{"formula": "LiFe6Ge4", "sg": "R-3m", "case": "(10-11) surface, 8.4 Å film", "xc": "r2SCAN", "remark": "not the ground state", "Fermi-level density of states [states/eV per atom]": 0.459, "degree of spin polarisation around EF [%]": -3.78, "maximum local spin moment [Bohr magnetons]": 2.547}
{"formula": "BAlN2", "sg": "Pmn21", "case": "(010) surface, thickness t = 15.1 Å", "xc": "RPBE", "remark": "doubtful: it includes the strain energy of another functional's geometry", "surface formation energy [J m-2]": 5.06}
{"formula": "indium antimonide", "case": "film with its surfaces parallel to the (110) planes, ~12 Å thick", "xc": "PBEsol", "EA [eV]": 4.10}
{"formula": "ordered ZrBr1.5Cl2.5", "sg": "P1", "xc": "PBE+D3(BJ)", "V/N [Å3/atom]": 29.3}
{"formula": "Co3S4", "sg": "Fd-3m", "case": "Al substituting for Co (4-fold site), 8.33% Al", "xc": "LDA", "density of states within about 0.4 eV of the Fermi energy [states/eV per atom]": 0.584}
{"formula": "SnSSe", "sg": "C2/m", "case": "2D slab, 2 ML", "xc": "PBE+D3(BJ)", "cleaving energy [J m-2]": 0.35}
{"formula": "scheelite-type hafnium silicate", "case": "(001) surface, thickness t = 7.9 Å", "xc": "CHGNet 0.3.0 (machine-learned potential)", "surface formation energy [J m-2]": 0.68}
{"formula": "LiYGa4", "sg": "P-6m2", "case": "(11-20) surface, 8.7 Å film", "xc": "r2SCAN", "remark": "doubtful: it includes the strain energy of another functional's geometry", "surface formation energy [J m-2]": 1.27}
{"formula": "LaRhGe3", "sg": "I4mm", "case": "(100) surface, 6.6 Å film", "xc": "r2SCAN", "surface formation energy [J m-2]": 1.03}
{"formula": "AlB2-type hafnium diboride", "sg": "P6/mmm", "case": "(11-20) surface, thickness t = 9.4 Å", "xc": "LDA", "electron work function [eV]": 4.56, "expt.": "HfB2 (P6/mmm): work function 3.6 eV (298 K)"}
{"formula": "ordered Sn1.5GeSi0.5N4", "sg": "Pm", "case": "point defect C(N) (site 8 of 8), 12.5% C-doped", "xc": "mBJ", "computed occupied-unoccupied gap [eV]": 1.291}
{"formula": "ordered Hf0.5Ti1.5N", "sg": "Amm2", "xc": "PBEsol", "density of states within about 0.2 eV of the Fermi energy [states/eV per atom]": 0.472}
{"formula": "ordered SrHf0.5Zr0.5O3", "sg": "I4/m", "case": "(100) surface, thickness t = 5.7 Å", "xc": "PBEsol", "ionization energy [eV]": 5.30}
{"formula": "ordered Sr0.75Ca0.25CdBr4", "case": "2D slab", "xc": "PBE", "ΔE_mix vs. isostructural 2D CaCdBr4 and 2D SrCdBr4 [meV atom⁻¹]": 0.655}
{"formula": "TaWMoN3", "sg": "P3m1", "case": "point defect Nb(Ta), 1/4 substitution", "xc": "PBEsol", "substitutional energy [eV]": -0.17}
{"formula": "ordered In0.5Ga0.25Al0.25N", "sg": "P3m1", "xc": "HSE06@PBE", "computed E_gap [eV]": 1.55}
{"formula": "MnP-type zirconium monotelluride", "case": "(001) surface, thickness t = 10.6 Å", "xc": "WC", "electron work function [eV]": 3.84}
{"formula": "NiAl2", "sg": "Immm", "case": "(001) surface, thickness t = 8.0 Å", "xc": "PBE", "density of states within about 0.2 eV of the Fermi energy [states/eV per atom]": 0.577}
{"formula": "ordered Al0.5In0.5P0.5As0.25Sb0.25", "sg": "Pmm2", "xc": "PBE", "V/N [Å3/atom]": 26.3}
{"formula": "GeBiSbTe4", "sg": "C2/m", "xc": "PBEsol", "density of states within about 0.4 eV of the Fermi energy [states/eV per atom]": 0.440}
{"formula": "ordered Hf0.8Zr0.2N", "sg": "I4/mmm", "xc": "PET-OMat-S (machine-learned potential)", "isotropic shear modulus μ (Hill approximation) [GPa]": 133.9, "aggregate Young's modulus Y (VRH) [GPa]": 341.2, "C11 [GPa]": 420.6, "C12 [GPa]": 213.3, "C13 [GPa]": 121.6, "C33 [GPa]": 512.7}
{"formula": "ZrSSe", "sg": "P3m1", "case": "2D slab, 5 ML", "xc": "HSE06@PBE", "remark": "doubtful: the k-mesh, or the interpolation on it, may be too coarse", "computed minimum direct band gap [eV]": 2.090}
{"formula": "Ag2Cu2Al", "sg": "R3m", "xc": "EAM (force field)", "remark": "without LO-TO splitting", "maximum zone-center phonon frequency (no LO-TO splitting) [cm-1]": 263}
{"formula": "TiNbC2", "sg": "P4/mmm", "case": "(110) surface, thickness t = 6.6 Å", "xc": "PBEsol", "surface formation energy [J m-2]": 1.70}